Calculated properties

Within r²SCAN, the neutral point defect V_Al in Al1 Ga5 P4 Sb2 in Pmm2 (pure-element reservoirs, 48-atom supercell) (remark: doubtful) is found to have a formation energy E_f of 4.60 eV.